Computed values

Formula  Symmetry  System  Theory  Remark  Result
Hf4Pd  I4/mmm  -  SOGGA  -  D(E) averaged from about 0.4 eV below to about 0.4 eV above E_F 0.998 states/eV per atom
Sc3ZrO  Pm-3m, #221  neutral Sc monovacancy, 40-atom cell  r²SCAN  -  D(E) averaged from about 0.4 eV below to about 0.4 eV above E_F 1.284 states/eV per atom
CaCuZnAl  R3m  -  r²SCAN  -  D(E) averaged from about 0.4 eV below to about 0.4 eV above E_F 0.390 states/eV per atom
Sr2CaPd4In3  P-4m2, #115  -  r²SCAN  -  D(E) averaged from about 0.4 eV below to about 0.4 eV above E_F 0.521 states/eV per atom
HfTaNb4N6  P-6m2, #187  C on the N site (next to 3 Nb and 3 Ta), 1 in 24  HSE06  -  D(E) averaged from about 0.4 eV below to about 0.4 eV above E_F 0.204 states/eV per atom
D019 WCo3  P63/mmc  Sn substituting for Co, 1 in 18  r²SCAN  -  D(E) averaged from about 0.4 eV below to about 0.4 eV above E_F 0.642 states/eV per atom; spin polarization near E_F 8.84 %; total magnetization of the cell 9.032 μ_B; maximum site-projected spin moment 1.079 μ_B
RuNiGaAl  Pmmm, #47  neutral Ga monovacancy, 32-atom cell  r2SCAN+rVV10  -  D(E) averaged from about 0.4 eV below to about 0.4 eV above E_F 0.245 states/eV per atom
Zr6RhAs2  P31m, #157  neutral N interstitial, 27-atom cell  r²SCAN  -  D(E) averaged from about 0.4 eV below to about 0.4 eV above E_F 0.620 states/eV per atom
IrCo3Si2  Pmc2_1, #26  neutral Si monovacancy (10-fold site), 24-atom cell  r²SCAN  -  D(E) averaged from about 0.4 eV below to about 0.4 eV above E_F 0.622 states/eV per atom; spin polarization near E_F -41.24 %; total magnetization of the cell 14.51 μ_B; maximum site-projected spin moment 1.629 μ_B
V7Ni  I4/mmm, #139  Cu on the Ni site, 1 in 4  OFR2  -  D(E) averaged from about 0.4 eV below to about 0.4 eV above E_F 1.162 states/eV per atom
CaScIn6  P4/mmm, #123  neutral native Ca interstitial, 32-atom cell  mBEEF  -  D(E) averaged from about 0.4 eV below to about 0.4 eV above E_F 0.467 states/eV per atom
MoFe3Ir12  P4/mmm, #123  -  HSE12  not the ground state  D(E) averaged from about 0.4 eV below to about 0.4 eV above E_F 0.440 states/eV per atom; spin polarization near E_F 16.15 %; maximum site-projected spin moment 3.795 μ_B